First-principles data

r2SCAN-D4//ωB97X-D3(BJ) run on electron-induced heterolytic cleavage CCl₃Br → CCl₂Br⁺ + Cl⁻ in the gas phase (remark: not checked against measurements) finished: thermochemical onset at 0 K = 7.09 eV
PBE0-D3(BJ)//ωB97X-D3(BJ) run on dissociative electron ionisation of an isolated MgF(NH₂) molecule giving neutral Mg(NH₂), F⁺ and 2 outgoing electrons (remark: not checked against measurements) finished: thermochemical onset at 0 K = 23.26 eV
ωB97M-V//ωB97X-D3(BJ) run on fragmentation of an isolated Zr(SH)₃ molecule into Zr(SH)₂⁻ and SH upon electron attachment (remark: not checked against measurements) finished: thermochemical onset at 0 K = 2.49 eV
PBE0-D3(BJ)//ωB97X-D3(BJ) run on gas-phase electron-impact dissociative ionization e + CH₂BrI → CHBrI⁺ + H + 2e finished: thermochemical onset at 0 K = 11.90 eV
PBE0-D3(BJ)//ωB97X-D3(BJ) run on dissociative electron ionisation of an isolated CH₂ClBr molecule giving neutral CHClBr, H⁺ and 2 outgoing electrons finished: thermochemical onset at 0 K = 17.55 eV
B2GP-PLYP-D3(BJ)//ωB97X-D3(BJ) run on dissociative electron attachment to gas-phase SnF₂I yielding I⁻ and SnF₂ (remark: not checked against measurements) finished: thermochemical onset at 0 K = -2.39 eV
r2SCAN-D4//ωB97X-D3(BJ) run on gas-phase dissociative electron attachment e⁻ + GeMeBr3 → GeBr3 + CH3⁻ (remark: not checked against measurements) finished: thermochemical onset at 0 K = 3.00 eV
PBE0-D3(BJ)//ωB97X-D3(BJ) run on gas-phase ion-pair formation e⁻ + CH2SiMe3 → SiMe3⁺ + CH2⁻ + e⁻, parent molecule: trimethylsilylmethyl radical (remark: not checked against measurements) finished: thermochemical onset at 0 K = 9.94 eV
PBE0-D3(BJ)//ωB97X-D3(BJ) run on the gas-phase ion-pair formation e⁻ + AlFCl2 → AlFCl⁺ + Cl⁻ + e⁻ (remark: not checked against measurements) finished: thermochemical onset at 0 K = 9.63 eV
PBE0-D3(BJ)//ωB97X-D3(BJ) run on gas-phase dissociative electron attachment e⁻ + Ti(C5Me5)(OMe)2 → Ti(OMe)2 + C5Me5⁻ (remark: not checked against measurements) finished: thermochemical onset at 0 K = 2.61 eV
B2GP-PLYP-D3(BJ)//ωB97X-D3(BJ) run on gas-phase dissociative electron attachment e⁻ + IrCp(CO)(PF3) → IrCp(CO) + PF3⁻ (remark: not checked against measurements; a ground state's spin is unsure) finished: thermochemical onset at 0 K = 3.63 eV
r2SCAN-D4//ωB97X-D3(BJ) run on the gas-phase dissociative electron attachment e⁻ + WOCl → WO⁻ + Cl (remark: not checked against measurements) finished: thermochemical onset at 0 K = 3.81 eV
B2GP-PLYP-D3(BJ)//ωB97X-D3(BJ) run on TaI(g) + e⁻ → Ta(g) + I⁻(g) (remark: not checked against measurements; includes a large, rough spin-orbit shift; a ground state's spin is unsure; an atom's spin-orbit lowering may be too small) finished: thermochemical onset at 0 K = -0.42 eV
ωB97M-V//ωB97X-D3(BJ) run on dissociative electron ionisation of an isolated GaFI molecule giving neutral GaI, F⁺ and 2 outgoing electrons (remark: not checked against measurements) finished: thermochemical onset at 0 K = 20.66 eV
ωB97M-V//ωB97X-D3(BJ) run on gas-phase ion-pair formation e⁻ + AlCl3(py) → AlCl3⁻ + pyridine⁺ + e⁻, py: pyridine (remark: not checked against measurements) finished: thermochemical onset at 0 K = 9.62 eV
B2GP-PLYP-D3(BJ)//ωB97X-D3(BJ) run on the gas-phase ion-pair formation e⁻ + SOBr2 → SOBr⁺ + Br⁻ + e⁻ (remark: not checked against measurements) finished: thermochemical onset at 0 K = 7.68 eV
ωB97M-V//ωB97X-D3(BJ) run on gas-phase dissociative ionization e⁻ + TaCl4(acac) → TaCl4 + acac⁺ (rearranged) + 2 e⁻, acac: acetylacetonato (remark: not checked against measurements) finished: thermochemical onset at 0 K = 12.53 eV
CCSD(T)//ωB97X-D3(BJ) run on fragmentation of an isolated FeBr₂(CO) molecule into FeBr₂⁻ and CO upon electron attachment (remark: not checked against measurements) finished: thermochemical onset at 0 K = -1.55 eV
PBE0-D3(BJ)//ωB97X-D3(BJ) run on electron-impact ion-pair formation of Ba⁺ and O⁻ from gas-phase BaO (remark: not checked against measurements) finished: thermochemical onset at 0 K = 9.46 eV
B2GP-PLYP-D3(BJ)//ωB97X-D3(BJ) run on gas-phase dissociative ionization e⁻ + InMe2(CF3) → InMe(CF3) + CH3⁺ + 2 e⁻ (remark: not checked against measurements) finished: thermochemical onset at 0 K = 12.42 eV
B2GP-PLYP-D3(BJ)//ωB97X-D3(BJ) run on the gas-phase dissociative ionization e⁻ + SiMe2(NCO) → SiMe(NCO) + CH3⁺ + 2 e⁻ (remark: not checked against measurements) finished: thermochemical onset at 0 K = 12.19 eV
CCSD(T)//ωB97X-D3(BJ) run on gas-phase dissociative ionization e⁻ + InMe2(nPr) → InMe2⁺ + nPr + 2 e⁻ (remark: not checked against measurements) finished: thermochemical onset at 0 K = 8.43 eV
B2GP-PLYP-D3(BJ)//ωB97X-D3(BJ) run on the gas-phase dissociative electron attachment e⁻ + GaH2Et → GaH2⁻ + C2H5 (remark: not checked against measurements) finished: thermochemical onset at 0 K = 1.91 eV
r2SCAN-D4//ωB97X-D3(BJ) run on gas-phase dissociative electron attachment e⁻ + OiPr → MeCHO + CH3⁻, parent molecule: isopropoxyl radical (remark: not checked against measurements) finished: thermochemical onset at 0 K = 0.40 eV
PBE0-D3(BJ)//ωB97X-D3(BJ) run on loss of a neutral Te atom on electron ionization of gaseous Te(SH) to leave SH⁺ and 2 free electrons (remark: not checked against measurements) finished: thermochemical onset at 0 K = 12.75 eV
PBE0-D3(BJ)//ωB97X-D3(BJ) run on electron-induced heterolysis RhH(PF₃)₃ → RhH(PF₃)₂⁺ + PF₃⁻ in the gas phase (remark: not checked against measurements) finished: thermochemical onset at 0 K = 9.92 eV
ωB97M-V//ωB97X-D3(BJ) run on the gas-phase dissociative ionization e⁻ + ReOF3 → ReOF2⁺ + F + 2 e⁻ (remark: not checked against measurements; a ground state's spin is unsure) finished: thermochemical onset at 0 K = 13.74 eV
r2SCAN-D4//ωB97X-D3(BJ) run on gas-phase dissociative ionization e⁻ + BHMeCl → BHMe⁺ + Cl + 2 e⁻ (remark: not checked against measurements) finished: thermochemical onset at 0 K = 12.37 eV
r2SCAN-D4//ωB97X-D3(BJ) run on dissociative electron attachment to gas-phase CFCl₂Br yielding CFCl₂⁻ + Br (remark: not checked against measurements) finished: thermochemical onset at 0 K = 0.46 eV
B2GP-PLYP-D3(BJ)//ωB97X-D3(BJ) run on the gas-phase dissociative ionization e⁻ + SiMe2(SMe) → SiMe2⁺ + SMe + 2 e⁻ (remark: not checked against measurements) finished: thermochemical onset at 0 K = 10.37 eV
r2SCAN-D4//ωB97X-D3(BJ) run on electron-induced dipolar dissociation of gaseous IrO₂I into IrO₂⁻ and I⁺ (remark: not checked against measurements; includes a large, rough spin-orbit shift) finished: thermochemical onset at 0 K = 9.73 eV
PBE0-D3(BJ)//ωB97X-D3(BJ) run on dissociative electron ionisation of an isolated RuH(PF₃)₂ molecule giving neutral Ru(PF₃)₂, H⁺ and 2 outgoing electrons (remark: not checked against measurements; a ground state's spin is unsure) finished: thermochemical onset at 0 K = 16.35 eV